otherwise clean germanium (001)-(2×1) surface, reaction B(C2H5)2* → BC2H5* + H* + C2H4(g) (β-hydride elimination; the group's β H atom goes to a surface Ge atom that is three or more bonds from its site) at the two atoms of one dimer (Ge-B(C2H5)2 and Ge-H), lateral cell area of 2.56 nm² by r2SCAN+rVV10 (remark: its electronic state is in doubt; the saddle covers only part of the step) -> H-Ge distance at the transition state (a bond that the reaction forms) 1.62 Å, C-H distance at the transition state (a bond that the reaction breaks) 1.72 Å, B-C distance at the transition state (a bond that the reaction breaks, shorter of two) 1.58 Å, B-C distance at the transition state (a bond that the reaction breaks, longer of two) 2.09 Å, lower bound on the transition state's imaginary frequency 847 cm-1
wurtzite GaN, manganese–boron defect pair (Mn_Ga–B_Ga), charge +2, Cs symmetry, local vibrational mode: the 8th highest of 8 found about its light atoms, in a phonon gap by r2SCAN -> share of the mode's kinetic energy (on an N 1.53 Å from the defect's B, the highest in share of 3 such) 0.29, share of the mode's kinetic energy (on the defect's B) 0.24, share of the mode's kinetic energy (on an N 1.53 Å from the defect's B, the 2nd highest in share of 3 such) 0.15, share of the mode's kinetic energy (on an N 1.53 Å from the defect's B, the 3rd highest in share of 3 such) 0.14, angle of the motion from the c axis (for the defect's B) 70 degrees
monoclinic HfO2, lanthanum–carbon defect pair (La_Hf–C_O), 3-coordinate O site, mean O–Hf bond length 2.08 Å, spin-only moments 1 μB (charge +2) and 2 μB (charge +1), charge +1 in a higher-lying local minimum by DD-r2SCAN (remark: it has rearranged away from the named sites; one charge is never the lowest (negative U); such values missed their lab check) -> relaxation energy (charge +2, from the geometry of charge +1) 1.10 eV, Huang Rhys factor (charge +2, from the geometry of charge +1) 32, effective phonon energy (charge +2, along the +2/+1 configuration coordinate) 29 meV, relaxation energy (charge +1, from the geometry of charge +2) 1.09 eV, Huang Rhys factor (charge +1, from the geometry of charge +2) 31, effective phonon energy (charge +1, along the +2/+1 configuration coordinate) 29 meV
clean (100) surface of MgO, one impact of a neutral 50 eV Ar atom, incident along the normal, aimed at a point 0.1 Å from the middle of the widest gap between the top atoms, on a line that passes 1.40 Å from O at the top and 1.45 Å from Mg at the top, slab at 0 K, depths below the host's highest atom, negative above it by r2SCAN molecular dynamics (remark: the total energy wasn't well conserved; one trajectory, not a mean) -> kinetic energy of the slab (at 0.8 fs) 0.00 eV, kinetic energy of the slab (at 5 fs) 0.00 eV, kinetic energy of the slab (at 9.2 fs) 0.00 eV, kinetic energy of the slab (at 13.4 fs) 0.02 eV, kinetic energy of the slab (at 17.8 fs) 0.58 eV, kinetic energy of the slab (at 21.8 fs) 4.75 eV
diamond cubic Si (Fd-3m), Sb on Si's site next to interstitial F, net spin 0 μB at charge +2 and 1 μB at charge +1 by HISS (remark: one charge is never the lowest (negative U); the pair isn't bound at some charges; from an extrapolated curve; such values missed their lab check) -> relaxation energy (charge +1, from the geometry of charge +2) 0.11 eV, Huang Rhys factor (charge +1, from the geometry of charge +2) 6.6
amorphous In-Zn oxide (In:Zn = 1:2), O atom (bonded to 1 In and 3 Zn; 3.81 Å from the defect) at an O vacancy (charge +2; the missing O was bonded to 2 In and 2 Zn; nearest metals In at 2.4 Å, In at 2.4 Å, Zn at 2.5 Å, Zn at 2.5 Å and Zn at 2.8 Å) by r2SCAN (remark: not checked against measurements; a learned potential made the glass; includes a lasting rearrangement of the glass; without the cell's charged background, about 0.2 eV higher per unit of positive charge; with the core hole its sign may differ) -> initial-state O 1s binding-energy shift (relative to its element's mean in the defect-free film) -0.17 eV, initial-state O 1s binding-energy shift (relative to the same atom without the defect) 0.01 eV
Si-O bond cleavage in Si(OH)3-OH by HF in aqueous solution, 6 extra explicit H2O, [etchant] = 1 M, associative pathway by ωB97M-V/SMD//B3LYP-D4 (remark: this method missed its lab check) -> electronic energy of the product complex relative to the separated reactants -71.1 kJ/mol
amorphous ternary oxide containing gallium and zinc in a mole ratio of 1 to 2, Ga atom (bonded to 5 O; 3.55 Å from the defect) at an O vacancy (charge 0; the missing O was bonded to 4 Zn; nearest metals Zn at 1.5 Å, Zn at 1.6 Å, Zn at 1.9 Å, Zn at 2.2 Å and Zn at 3.1 Å) by HSE06 on r2SCAN geometries (remark: such values missed their lab check; a learned potential made the glass) -> quadrupole coupling C_Q of ⁷¹Ga 22.7 MHz